DFT results

| Formula | Symmetry | Method | Volume [Å^3/atom] |
|---|---|---|---|
| tetragonal ordered MgTe0.5S0.5 | P-4m2 | r²SCAN | 27.7 |